DFT results

r2SCAN shifted to the HSE06 gap run on Bi1 Np1 O8 Sc2 in No. 65 finished: RI (long-wavelength limit) = 3.48, ε_inf = 12.1, real part of the complex refractive index at 589 nm = 1.54, static electronic birefringence = 2.889, optical birefringence at 589 nm = 2.864, direct optical absorption onset E_onset at 1 μm⁻¹ = 1.12 eV
r2SCAN shifted to the HSE06 gap run on Sr3Mn2N4 in Pnna finished: RI (long-wavelength limit) = 2.88, ε_inf = 8.30, real part of the complex refractive index at 589 nm = 2.90, static electronic birefringence = 0.529, optical birefringence at 589 nm = 0.582, direct optical absorption onset E_onset at 1 μm⁻¹ = 1.47 eV
r2SCAN+U shifted to the HSE06 gap run on Cd1 F6 Mn1 Pb1 in No. 163 finished: RI (long-wavelength limit) = 1.61, ε_inf = 2.60, real part of the complex refractive index at 589 nm = 1.63, static electronic birefringence = 0.015, optical birefringence at 589 nm = 0.015, Abbe number (ν_d) = 38
r2SCAN+rVV10 shifted to the HSE06 gap run on C8H16BrCoN4O5 in No. 11 finished: RI (long-wavelength limit) = 1.77, ε_inf = 3.14, real part of the complex refractive index at 589 nm = 1.83, static electronic birefringence = 0.280, optical birefringence at 589 nm = 0.334, Abbe number (ν_d) = 18
r2SCAN+U+rVV10 shifted to the HSE06 gap run on iron(II) perrhenate in No. 12 finished: RI (long-wavelength limit) = 2.13, ε_inf = 4.54, real part of the complex refractive index at 589 nm = 2.28, static electronic birefringence = 0.097, optical birefringence at 589 nm = 0.252, direct optical absorption onset E_onset at 1 μm⁻¹ = 2.48 eV
r2SCAN+rVV10 shifted to the HSE06 gap run on Ho1 Sc2 Te6 Tl3 in No. 12 finished: RI (long-wavelength limit) = 3.15, ε_inf = 9.90, real part of the complex refractive index at 589 nm = 3.87, static electronic birefringence = 0.106, optical birefringence at 589 nm = 0.074, direct optical absorption onset E_onset at 1 μm⁻¹ = 1.78 eV
r2SCAN+rVV10 shifted to the HSE06 gap run on Cs3LiMg2Cl8 in P-3m1 finished: RI (long-wavelength limit) = 1.62, ε_inf = 2.63, real part of the complex refractive index at 589 nm = 1.64, static electronic birefringence = 0.015, optical birefringence at 589 nm = 0.016, Abbe number (ν_d) = 51
r2SCAN+rVV10 shifted to the HSE06 gap run on C13H8BrNO3S in No. 2 finished: RI (long-wavelength limit) = 2.02, ε_inf = 4.09, real part of the complex refractive index at 589 nm = 2.25, static electronic birefringence = 0.795, optical birefringence at 589 nm = 1.183, direct optical absorption onset E_onset at 1 μm⁻¹ = 2.62 eV
r2SCAN shifted to the HSE06 gap run on B2 Ba1 S4 in No. 14 finished: RI (long-wavelength limit) = 2.22, ε_inf = 4.92, real part of the complex refractive index at 589 nm = 2.29, static electronic birefringence = 0.058, optical birefringence at 589 nm = 0.067, Abbe number (ν_d) = 24
r2SCAN+rVV10 shifted to the HSE06 gap run on Mg1 Rb2 Se2 in No. 72 finished: RI (long-wavelength limit) = 1.93, ε_inf = 3.72, real part of the complex refractive index at 589 nm = 2.00, static electronic birefringence = 0.029, optical birefringence at 589 nm = 0.035, Abbe number (ν_d) = 17
r2SCAN shifted to the HSE06 gap run on Ac2 O6 U1 in No. 71 finished: RI (long-wavelength limit) = 2.24, ε_inf = 5.02, real part of the complex refractive index at 589 nm = 2.34, static electronic birefringence = 0.022, optical birefringence at 589 nm = 0.038, Abbe number (ν_d) = 15
r2SCAN+rVV10 shifted to the HSE06 gap run on Ca3CdBr6Cl2 in C2/m finished: RI (long-wavelength limit) = 1.81, ε_inf = 3.28, real part of the complex refractive index at 589 nm = 1.85, static electronic birefringence = 0.027, optical birefringence at 589 nm = 0.029, Abbe number (ν_d) = 32
r2SCAN+rVV10 shifted to the HSE06 gap run on C22H30CuN4O14S2 in No. 2 finished: RI (long-wavelength limit) = 1.67, ε_inf = 2.78, real part of the complex refractive index at 589 nm = 1.69, static electronic birefringence = 0.164, optical birefringence at 589 nm = 0.174, Abbe number (ν_d) = 41
r2SCAN+U shifted to the HSE06 gap run on Mg2FeO3 in Cm finished: RI (long-wavelength limit) = 1.87, ε_inf = 3.48, real part of the complex refractive index at 589 nm = 1.90, static electronic birefringence = 0.022, optical birefringence at 589 nm = 0.033, Abbe number (ν_d) = 31 [measured: Mg2FeO3 (phase not stated): refractive index 1.95 (at 589 nm)]
r2SCAN shifted to the HSE06 gap run on Ca2 Ce1 N4 Pu1 in No. 10 finished: RI (long-wavelength limit) = 2.93, ε_inf = 8.57, real part of the complex refractive index at 589 nm = 3.53, static electronic birefringence = 0.500, optical birefringence at 589 nm = 1.546, direct optical absorption onset E_onset at 1 μm⁻¹ = 1.46 eV
r2SCAN+rVV10 shifted to the HSE06 gap run on K2 Na1 Ta1 Te4 in No. 121 finished: RI (long-wavelength limit) = 2.51, ε_inf = 6.32, real part of the complex refractive index at 589 nm = 3.05, static electronic birefringence = 0.019, optical birefringence at 589 nm = 0.071, direct optical absorption onset E_onset at 1 μm⁻¹ = 1.73 eV